DFT results

1. pristine TiN(100), tricarbonyl(cycloheptatriene)molybdenum adsorbed on a full inhibitor layer of 3-hexyne (bound by hexyne → C6H9* + ½ H2; 2.8 per nm²), 1.78 nm² cell: optB88-vdW//r²SCAN+rVV10 (remark: not checked against measurements) molecular adsorption energy (negative if bound) -0.79 eV
2. amorphous HfO<sub>2</sub> surface bearing 6.7 OH groups per nm², reaction [C5H7O2]* + HfCpCl3 → Cl* + [C5H7O2]Hf(C5H5)Cl2* (HfCpCl3 = trichloro(cyclopentadienyl)hafnium) at a full inhibitor layer of acetylacetone (enol) (bound by Hacac + OH* → C5H7O2* + H2O; 3.3 per nm²), less one molecule per cell,, 1.19 nm² cell: HSE06-D3(BJ)//r²SCAN+rVV10 (remark: not checked against measurements; a higher saddle may lie on the way; an unconfirmed saddle; one patch of a glass that a learned potential made) transition-state energy (relative to the separated reactants) 0.40 eV, activation barrier (from the adsorbed state) 1.05 eV
3. α-cristobalite SiO2(101) with 4.9 Si-H per nm², bis(cyclopentadienyl)ruthenium adsorbed, 1.63 nm² cell: transition-state theory on ωB97M-V//r²SCAN+rVV10 (remark: not checked against measurements) Arrhenius activation energy of molecular desorption (250 °C) 0.44 eV, log10 of the rate constant of molecular desorption in s⁻¹ (150 °C) 11.0, log10 of the rate constant of molecular desorption in s⁻¹ (250 °C) 12.0, log10 of the rate constant of molecular desorption in s⁻¹ (350 °C) 12.7, log10 of the rate constant of molecular desorption in s⁻¹ (450 °C) 13.2
4. clean tungsten (110) surface, tetrakis(dimethylamido)hafnium adsorbed on a full inhibitor layer of phenylphosphonic acid (bound by PhPO3H2 → PC6H6O3* + ½ H2; 2.0 per nm²), less one molecule per cell,, 1.48 nm² cell: transition-state theory on r²SCAN+rVV10 (remark: not checked against measurements; with estimated vibrations) Arrhenius activation energy of molecular desorption (250 °C) 2.68 eV, log10 of the prefactor of molecular desorption in s⁻¹ (250 °C) 23.7, log10 of the rate constant of molecular desorption in s⁻¹ (150 °C) -8.2, log10 of the rate constant of molecular desorption in s⁻¹ (250 °C) -2.1, log10 of the rate constant of molecular desorption in s⁻¹ (350 °C) 2.0
5. clean copper (100) surface, reaction Ru(tmm)(CO)3 → Ru(tmm)(CO)2* + CO* (Ru(tmm)(CO)3 = tricarbonyl(trimethylenemethane)ruthenium), 1.01 nm² cell: r²SCAN+rVV10 (remark: this method missed its lab check on barriers; a higher saddle may lie on the way) transition-state energy (relative to the separated reactants) -1.24 eV
6. clean ruthenium (0001) surface, reaction [C4H9S]* + AlEt3 → Et* + [C4H9S]AlEt2 (AlEt3 = triethylaluminium) at a full inhibitor layer of butanethiol (bound by BuSH → C4H9S* + ½ H2; 5.7 per nm²), less one molecule per cell,, 1.57 nm² cell, gas at 10 Pa: transition-state theory on rev-vdW-DF2//r²SCAN+rVV10 (remark: not checked against measurements; no saddle was found; the products lie above the transition state; with estimated vibrations) log10 of the reaction probability per collision (250 °C) -13.5